loss of one H atom from adsorbed CH₃CH₂OH to the Mo(110) surface, leaving CH₃CH₂O* and H*, at a N(CH₃)₂ precoverage of 4.5 per nm², 1.12 nm² cell by RPBE//rev-vdW-DF2 (remark: the layer rearranges into a higher form than its reference, and a lower one may exist) -> reverse reaction barrier with respect to separately adsorbed products 1.47 eV